DFT results

Q: What does DFT (r2SCAN) give for HfPtZn2(110) (No. 225)?
A: The surface energy is 1.38 J/m².

Q: What does DFT (r2SCAN) give for CuAu6Zn2(100) (No. 136)?
A: The surface energy is 1.10 J/m².

Task: estimate the DFT (r2SCAN) result for Sc3ReO(221) (No. 221) (remark: perhaps lowered by a distortion).
Answer: surface energy 1.59 J/m²

Q: What does DFT (r2SCAN) give for Fe5Al3B2(100) (No. 127)?
A: The surface energy is 2.01 J/m².

Task: estimate the DFT (r2SCAN) result for TiReB(10-10) (No. 189).
Answer: surface energy 2.75 J/m²

Task: estimate the DFT (r2SCAN) result for CaPtZn(112) (No. 62).
Answer: surface energy 1.01 J/m²

Q: What does r2SCAN+rVV10 give for Ce2FeRu3(02-21) (No. 166) (remark: perhaps lowered by a distortion)?
A: The surface energy is 1.77 J/m².

Q: What does r2SCAN+rVV10 give for LiHgI3(190) (No. 36) (remark: perhaps lowered by a distortion)?
A: The surface energy is 0.18 J/m².

Q: What does r2SCAN+rVV10 give for K2TeBr2Cl4(123) (No. 87)?
A: The surface energy is 0.19 J/m².

Q: What does r2SCAN+rVV10 give for the (011) surface of K2Ag2SnSe4 (P2/c)?
A: The surface energy is 0.39 J/m².

Q: What does DFT (r2SCAN) give for Lu16Bi15NbO48(011) (No. 1)?
A: The surface energy is 0.69 J/m².

Task: estimate the DFT (r2SCAN) result for NbRh(11-1) (No. 10).
Answer: surface energy 2.40 J/m²

Task: estimate the DFT (r2SCAN) result for the (201) surface of V6GeSi (Pm-3).
Answer: surface energy 2.43 J/m²

Task: estimate the DFT (r2SCAN) result for body-centered tetragonal NbO2(130) (No. 88).
Answer: surface energy 1.25 J/m²

Task: estimate the DFT (r2SCAN) result for W3B(021) (No. 63).
Answer: surface energy 3.24 J/m²

Q: What does DFT (r2SCAN) give for Li2Ag5Cd(041) (No. 55)?
A: The surface energy is 0.80 J/m².

Q: What does r2SCAN+U+rVV10 give for Ca3CoMnO6(001) (No. 15)?
A: The surface energy is 1.58 J/m².

Q: What does r2SCAN+rVV10 give for a (001) slab of lakargiite (CaZrO3)?
A: The surface energy is 1.50 J/m².

Task: estimate the r2SCAN+rVV10 result for Cu3AlSe4(213) (No. 121).
Answer: surface energy 0.68 J/m²

Task: estimate the DFT (r2SCAN) result for the (001) surface of ScMn2Pt9 (P4/mmm).
Answer: surface energy 2.07 J/m²

Q: What does r2SCAN+rVV10 give for CaAs2P(100) (No. 2)?
A: The surface energy is 0.55 J/m².

Task: estimate the r2SCAN+rVV10 result for Hf4SiC2(131) (No. 63).
Answer: surface energy 2.47 J/m²

Q: What does DFT (r2SCAN) give for the (1-10) surface of Cu3V2O8 (P-1)?
A: The surface energy is 0.60 J/m².

Task: estimate the RPBE result for the (103) surface of TlSn2Se3 (Immm).
Answer: surface energy 0.02 J/m²

Q: What does DFT (r2SCAN) give for the (20-1) surface of Ga8TaNb7O32 (Cm)?
A: The surface energy is 0.75 J/m².

Task: estimate the DFT (r2SCAN) result for Gd2Si4CN6(021) (No. 14).
Answer: surface energy 2.08 J/m²

Task: estimate the DFT (r2SCAN) result for Sc4ZnS2(131) (No. 63).
Answer: surface energy 1.14 J/m²

Task: estimate the r2SCAN+U result for MgFeCrO4(001) (No. 74).
Answer: surface energy 1.39 J/m²

Task: estimate the DFT (r2SCAN) result for PuGa3(10-11) (No. 194).
Answer: surface energy 1.12 J/m²

Task: estimate the DFT (r2SCAN) result for the (110) surface of CaGeO3 (C2/c).
Answer: surface energy 0.84 J/m²

Task: estimate the r2SCAN+rVV10 result for the (010) surface of AgGaTeSe (Cc).
Answer: surface energy 0.41 J/m²

Task: estimate the DFT (r2SCAN) result for Ho2MgGe2(100) (No. 127) (alt. termination).
Answer: surface energy 1.30 J/m²